Within GW (G0W0 from PBEsol), Li3As (Fm-3m) is found to have a computed bandgap of 1.9 eV. rhombohedral tantalum titanium silicide TaTiSi2 (R-3m, rhombohedral) (-3% (0001) biaxial strain, out-of-plane dimension fixed) was studied in r2SCAN meta-GGA, where its near-Fermi-level density of states (DOS, window half-width ≈ 0.2 eV) equals 0.522 states/eV per atom and its Fermi velocity averaged over the Fermi surface equals 4.616 10⁵ m/s. Within PET-OMat-S (machine-learned potential), trigonal WTaSi2C4 (P3m1, trigonal) (-1.6% biaxial strain parallel to (0001)) is found to have an E_strain of 7.265 meV atom⁻¹ and a mean in-plane normal stress in the tension-positive convention of -5.788 GPa. Within DFT (PBE), rhombohedral Ru2CoNiPt4 intermetallic (R-3m, rhombohedral) (cell parameters taken from Ru2CoNiAl4) is found to have a net spin moment of 0.4 μ_B/atom.